DFT results

| formula | symmetry | system | functional | remark | vertical transition energy for radiative electron capture, initial charge state 0 [eV] | vertical photoionization energy for electron emission from charge state -1 [eV] |
|---|---|---|---|---|---|---|
| monoclinic HfO2 | P21/c, monoclinic | Si_Hf–Nb_Hf pair, total spin moment of 1 μB in the 0 charge state and 2 μB in the -1 charge state, with a metastable structure in the 0 charge state | DFT-HSE06 | such energies were too low in their lab check | 0.50 | 2.27 |